Computed values

α-cristobalite SiO2(101) with 4.9 F per nm², Cl atom (bonded to Al) of intact adsorbed AlMe2Cl, coverage 0.61 per nm² by PBEsol ΔSCF on r2SCAN+rVV10 geometries (remark: not checked against measurements) → core-level Cl 2p3/2 binding-energy shift (relative to Cl bonded to Al in gaseous AlMe2Cl) -0.81 eV